Calculated properties

tetragonal In$_3$As$_2$Sb in I$\bar{4}$m2
functional: r²SCAN
remark: doubtful: it includes the strain energy of another functional's geometry
E$_{form}$: -0.32 eV per atom

rhombohedral ordered Ga$_{0.5}$Al$_{1.5}$S$_3$ in R3
functional: PBE
E$_{form}$: -0.89 eV per atom

hexagonal GaTe in P63/mmc
functional: rev-vdW-DF2
E$_{form}$: -0.32 eV per atom
measured: GaTe (C2/m): formation enthalpy = -78.8 kJ/mol (298 K, calorimetry)

rhombohedral hafnium ruthenium nitride Hf$_3$RuN$_4$ in R$\bar{3}$m
functional: revTPSS
remark: doubtful: it includes the strain energy of another functional's geometry
E$_{form}$: -1.31 eV per atom

hexagonal InGaO3 in P63/mmc
functional: PBEsol
E$_{form}$: -1.83 eV per atom

hexagonal indium gallium germanide InGaGe in P6$_3$/mmc
functional: PBEsol
E$_{form}$: 0.13 eV per atom

hexagonal intermetallic Co$_2$Cu$_2$InGa in P$\bar{6}$m2
functional: PBE
E$_{form}$: 0.09 eV per atom

FeNi3ZnAl3 in P4mm
functional: WC
E$_{form}$: -0.48 eV per atom

trigonal YAl$_2$BSb$_4$ in P3m1
functional: PET-OMAD-S (machine-learned potential)
E$_{form}$: 0.09 eV per atom

orthorhombic SnGeSi$_2$O$_8$ in Imm2
functional: MACE-MPA-0+D3(BJ) (machine-learned potential)
E$_{form}$: -2.32 eV per atom

Pt4Ni4GeSi7 in Pm
functional: PBE
E$_{form}$: -0.57 eV per atom

rhombohedral ordered In$_{0.5}$Al$_{1.5}$O$_3$ in R$\bar{3}$, 50% unlike-species pairs, R$\bar{3}$ ordering
functional: LDA
remark: doubtful: it includes the strain energy of another functional's geometry
E$_{form}$: -3.10 eV per atom

tetragonal cesium gold indium bromide Cs$_2$AuInBr$_6$ in I4/mmm
functional: PBE
E$_{form}$: -1.17 eV per atom

orthorhombic cobalt nickel oxide CoNiO$_4$ in Amm2
functional: rev-vdW-DF2
E$_{form}$: -0.82 eV per atom

Cd4SSeTe2 in P2/m
functional: PW91
E$_{form}$: -0.36 eV per atom

orthorhombic WPbSi$_2$O$_8$ in Pmmm
functional: revPBE
remark: doubtful: it includes the strain energy of another functional's geometry
E$_{form}$: -1.46 eV per atom

tetragonal hafnium zirconium carbide HfZr$_2$C$_3$ in I4/mmm
functional: PBE
E$_{form}$: -0.95 eV per atom

TiZn2 in Fd-3m, started as R32
functional: PET-OMat-S (machine-learned potential)
E$_{form}$: -0.20 eV per atom

rhombohedral Hf$_3$Zr$_2$B$_4$N in R3m
functional: PBE
remark: doubtful: it includes the strain energy of another functional's geometry
E$_{form}$: -0.71 eV per atom

tetragonal Na$_2$La$_2$Si$_3$O$_{10}$ in I4/mmm
functional: r²SCAN
E$_{form}$: -2.95 eV per atom

Sc4AlInN6 in C2
functional: PBE
E$_{form}$: -1.32 eV per atom

cubic hafnium aluminum carbide Hf$_3$AlC in Pm$\bar{3}$m
functional: PBEsol
E$_{form}$: -0.51 eV per atom

hexagonal scandium cobalt boride ScCo$_3$B$_2$ in P6/mmm
functional: PBE
E$_{form}$: -0.55 eV per atom

trigonal AuSbSe$_2$ in P3m1
functional: TPSS
remark: doubtful: it includes the strain energy of another functional's geometry
E$_{form}$: 0.10 eV per atom

hexagonal hafnium silicide Hf$_5$Si$_3$ in P6$_3$/mcm
functional: WC
remark: doubtful: it includes the strain energy of another functional's geometry
E$_{form}$: -0.78 eV per atom
measured: formation enthalpy = -559 kJ/mol (298 K)

PbFeVO5 in C2/m
functional: PBE+U
E$_{form}$: -1.92 eV per atom

orthorhombic FeNO$_4$ in Cmcm
functional: PBE+U
E$_{form}$: -0.78 eV per atom

monoclinic ordered MoSe$_{0.75}$Te$_{1.25}$ in Pm
functional: rVV10
E$_{form}$: -0.27 eV per atom

orthorhombic barium bismuth tantalum oxide Ba$_2$BiTaO$_6$ in Amm2, input geometry with Cm symmetry
functional: LDA
remark: doubtful: it includes the strain energy of another functional's geometry
E$_{form}$: -2.85 eV per atom

orthorhombic intermetallic MnFeNi$_2$ in Pmmm
functional: PBEsol
E$_{form}$: -0.04 eV per atom

trigonal ordered MoS$_{1.5}$Te$_{0.5}$ in P3m1
functional: r²SCAN
remark: doubtful: it includes the strain energy of another functional's geometry
E$_{form}$: -0.77 eV per atom

Nb3CN2 in R32
functional: r²SCAN
remark: doubtful: it includes the strain energy of another functional's geometry
E$_{form}$: -1.02 eV per atom